Compound, Space group, Case, Method, Remark, Result
"Hf₀.₅Zr₀.₅O₂ in the tetragonal P42/nmc structure with Y replacing 6.25% of the cations, charge-balanced by vacancies on 1.56% of the O sites", -, "epitaxially strained to the (001) plane of the polar phase at 0% biaxial strain, in its own lowest-energy orientation, single Hf₁₅Zr₁₅Y₂O₆₃ SQS", r2SCAN meta-GGA, "the same calculation in r2SCAN+rVV10 missed its lab check; the tetragonal cell is distorted, and is tetragonal only on average; linear only in small fields", "tr(ε^S)/3 (static, relative) 46.3; static ε^S33 in the film frame, with the fourfold axis in the film plane 62.1; smallest eigenvalue of the static εr tensor at zero strain change 21.4; second-largest principal static permittivity at constant strain 34.8; maximum principal static dielectric constant, strain-clamped 82.8"
polar o-ZrO₂ co-doped on the cation sublattice with Sc (6.25%) and Nb (6.25%), -, "zero pressure, one Zr₂₈Sc₂Nb₂O₆₄ SQS", r²SCAN+rVV10, not checked against measurements, ⟨ε∞⟩ 5.14
α-cristobalite SiO2(101) with 4.9 single silanols per nm², -, "etch step (*NH)(*O)2SiF + HF(g) → (*O)2SiF2···*NH2 (HF adding across the Si-N back bond; NH in place of one of the site's O neighbours), 1.63 nm² cell", ωB97M-V//r²SCAN+rVV10, not checked against measurements, "initial-state adsorption energy E_ads (negative values indicate binding) -0.41 eV; reaction energy referenced to the separated reactants -0.42 eV; product energy relative to the isolated reactants, at the most favourable site found -0.51 eV"
reaction RuCp2* → Ru(cyclo[CCHCHCHCH])(Cp)* + H* on Ru(0001) precovered with 3.8 NH per nm², -, supercell area of 1.59 nm², harmonic transition-state theory on optB88-vdW//rev-vdW-DF2, "the same calculation in rev-vdW-DF2 missed its lab check on clean surfaces' barriers; any barrier to entering the layer is left out; may be too fast, as any rise to the separated fragments isn't counted", "log10(reaction probability per collision from the gas) at 300 °C, site blocking by the layer ignored -0.1"
reaction Co(CH3C(O)CHC(CH2)O)(acac)2* → Co(acac)2* + CH3C(O)CHC(CH2)O* on Al/Co-terminated CoAl(110), -, acac: acetylacetonate, harmonic transition-state theory on r²SCAN+rVV10//rev-vdW-DF2, "the same calculation in rev-vdW-DF2 missed its lab check on barriers; the energy of spin polarization is rev-vdW-DF2's; close to its periodic image, so may depend on the cell's size; may be too high, as its change with spin is borrowed; no saddle was found on the path; the slab's lower magnetic state isn't used", "log10 kb (s⁻¹ per site, unit coverages) at 300 °C 6.0"
"In-Ga-Zn oxide (amorphous, 1:3:2 metal atomic ratio)", -, "In atom (bonded to 5 O; 2.68 Å from the defect) at interstitial H (charge +1; as a hydroxyl; nearest metals Ga at 2.3 Å, Zn at 2.7 Å, In at 2.7 Å, Ga at 2.9 Å and In at 2.9 Å)", r2SCAN meta-GGA, "such values missed their lab check, which had only other elements; a learned potential made the glass", ¹¹⁵In quadrupolar coupling constant C_Q 296 MHz; quadrupolar asymmetry 0.88
low-density a-InGaZnO₄ (ρ = 4.75 g/cm³), -, "Zn atom (bonded to 4 O; 2.86 Å from the defect) at an O vacancy (charge +2; the missing O was bonded to 1 Ga and 2 Zn; nearest metals Ga at 2.5 Å, Zn at 2.8 Å, Zn at 2.9 Å, In at 3.0 Å and Ga at 3.7 Å)", r2SCAN meta-GGA, such values missed their lab check; a learned potential made the glass, C_Q(⁶⁷Zn) 26.9 MHz; quadrupolar asymmetry 0.55
amorphous HfO2 with 6.7 OH per nm², -, "reaction O-H* + Hf(NMe2)4 → O-Hf(NMe2)3* + HNMe2 (Hf(NMe2)4 = tetrakis(dimethylamido)hafnium), 1.19 nm² cell, gas at 10 Pa", transition-state theory on optB88-vdW//r²SCAN+rVV10, r2SCAN+rVV10 missed its lab check on sticking probabilities; a lower path may exist; includes a rearrangement of the surface; one patch of a glass that a learned potential made; with estimated vibrations, Arrhenius activation energy of the surface reaction starting from the adsorbed state at 250 °C 0.13 eV; log10 of the rate constant from the adsorbed state in s⁻¹ at 250 °C 10.7
OsAl, No. 221, "single Os self-diffusion hop by the vacancy mechanism, jump vector (1, 0, 0) in fractional coordinates, jump length 3 Å", RPBE + a wind-force scattering model, the same calculation in r2SCAN missed its lab check; its sign is often wrong in transition metals, "electromigration wind-force coefficient K, Z*_wind × ρ, with j parallel to the jump vector (negative = force in the direction of electron flow) -94 micro-ohm cm"
gas-phase reaction Co(MeCp)2 + H2O → Co(MeCp)(OH) + MeCpH, -, -, r²SCAN-D4//PBE0-D3(BJ), not checked against measurements; a ground state's spin is unsure, ΔH_rxn at 298 K 136.4 kJ/mol
the reaction PF2O* → PFO* + F* on Mo(110), -, -, rev-vdW-DF2, not checked against measurements, reaction energy at infinite separation of the adsorbed species -0.65 eV
isolated neutral B–Ir diatomic system, -, "pair energy minus the sum of the isolated-atom energies, lowest state found", scalar-relativistic LDA, not checked against measurements, pair interaction energy at an interatomic distance of 0.5 Å 594.3 eV; pair interaction energy at an interatomic distance of 0.6 Å 330.1 eV
an isolated pair of neutral Fe and Tl atoms, -, "lowest electronic state found, positive if the Tl end is positive", scalar-relativistic r²SCAN, -, dipole moment at R = 0.8 Å 2.80 D; dipole moment at R = 0.9 Å 3.19 D; dipole moment at R = 1 Å 0.00 D; dipole moment at R = 1.1 Å 0.25 D; dipole moment at R = 1.2 Å -0.29 D; dipole moment at R = 1.3 Å -1.81 D
amorphous In-Ga-O with In:Ga = 1:1, -, "In atom (neighbours O at 2.10, 2.16, 2.20, 2.22 and 2.57 Å; H at 1.91 Å; nearest metal In at 3.22 Å; 1.91 Å from the defect) at an O vacancy holding one H (charge +1; as H on metal; the missing O was bonded to 4 In; nearest metals In at 2.2 Å, In at 2.3 Å, In at 2.4 Å, In at 2.5 Å and In at 3.7 Å)", HSE06 ΔSCF on r²SCAN geometries, "not checked against measurements; a learned potential made the glass; without the cell's charged background, about 0.2 eV higher per unit of positive charge", In 3d core-level shift (CLS) from the mean In binding energy in the pristine film 0.07 eV
isolated neutral Al–Fe diatomic system, -, "lowest-energy state found, ratio of the interatomic potential to the unscreened nuclear repulsion", scalar-relativistic r²SCAN, not checked against measurements, interatomic screening function at 0.45 Å separation 0.0857; interatomic screening function at 0.5 Å separation 0.0701; interatomic screening function at 0.6 Å separation 0.0490; interatomic screening function at 0.7 Å separation 0.0354; interatomic screening function at 0.8 Å separation 0.0250; interatomic screening function at 0.9 Å separation 0.0170
"orthorhombic Hf₀.₂₅Zr₀.₇₅O₂ (space group Pbca, antipolar)", -, "zero pressure, one Zr₂₄Hf₈O₆₄ SQS", DFT (PBEsol), -, minimum pseudocubic lattice parameter 5.014 Å; intermediate pseudocubic lattice parameter 5.065 Å; longest cell edge in the pseudocubic setting 5.241 Å
NiSi₂, No. 225, "freestanding 1.26 nm (100) film, atomic layers: 9, termination: Si on both faces", r2SCAN meta-GGA, this method missed its lab check on elements' work functions, work function Φ 4.83 eV
gas-phase dissociation Hhfac → CF3C(OH)CHCO + CF3, -, parent molecule: hexafluoroacetylacetone (enol), ωB97M-V//ωB97X-D3(BJ), not checked against measurements, bond cleavage energy at 0 K 3.81 eV
SiClCH3 adsorbed on Ni/Si-terminated NiSi(111), -, -, rev-vdW-DF2, -, nearest-neighbour distance from adsorbate Si to surface Si 2.37 Å; adsorbate C–H bond length 1.10 Å; adsorbate C–Si bond length 1.88 Å; adsorbate Si–Cl bond length 2.10 Å
isolated neutral Br–Ru diatomic system, -, "stationary Ru atom bombarded by Br at the stated lab energy, classical treatment, repulsive wall only, lowest state found", scalar-relativistic r²SCAN, not checked against measurements, nuclear stopping cross section at 179 eV 402 eV Å²; nuclear stopping cross section at 537 eV 781 eV Å²; nuclear stopping cross section at 1791 eV 1420 eV Å²; nuclear stopping cross section at 5372 eV 2230 eV Å²
gas-phase oxidative addition Ru(C2H5)Cp(CO) + HI → RuH(C2H5)CpI(CO), -, -, ωB97X-D3(BJ), "a species has a lower, rearranged form", Hirshfeld atomic charge q(Ru) in the product 0.34 e
the reaction Ir(C2H4)2Cp(g) + 49/4 O2(g) → Ir(s) + 9 CO2(g) + 13/2 H2O(g), -, -, rev-vdW-DF2, "this method missed its lab check, putting depositions too far uphill", ZPE-uncorrected reaction energy (electronic energies only) -52.36 eV; Gibbs free energy change at 200 °C for gaseous reactants and products each at 1 bar -53.23 eV; Gibbs free energy change at 300 °C for gaseous reactants and products each at 1 bar -53.48 eV; Gibbs free energy change at 400 °C for gaseous reactants and products each at 1 bar -53.74 eV
Bi substituting for Ga in free-standing monolayer GaS, -, -, r²SCAN+rVV10, such values missed their lab check, transition level ε(2+/+) measured from the VBM -0.12 eV; transition level ε(2+/+) measured down from the CBM 2.92 eV; position of the +2/+1 defect transition level relative to E_vac -6.61 eV; transition level ε(+/0) measured from the VBM 0.47 eV; transition level ε(+/0) measured down from the CBM 2.33 eV; position of the +1/0 defect transition level relative to E_vac -6.02 eV
gas-phase reaction RuH2(CO)4 → RuH(CO)4 + H, -, -, a collision-limit estimate on ωB97M(2)//PBE0-D3(BJ), not checked against measurements, "maximum possible log10 k∞ at 200 °C, k∞ in s⁻¹ -17.3; maximum possible log10 k∞ at 300 °C, k∞ in s⁻¹ -11.3; maximum possible log10 k∞ at 400 °C, k∞ in s⁻¹ -7.1"